Computed values

Crystal, Symmetry, System, Functional, Pd displacement from the ideal lattice site [Å]
4H-silicon carbide, #186, "substitutional palladium impurity at the silicon site, 4H polytype, hexagonal silicon site, q = -1, 3 unpaired spins", r²SCAN, 0.01